DFT results

Pb₆Sn₂Se₇Te [Pm], neutral Sn interstitial (Snᵢ), 32-atom cell, μi = μi(pure element); r2SCAN+SOC (remark: doubtful: it includes the strain energy of another functional's geometry); E_form: 2.03 eV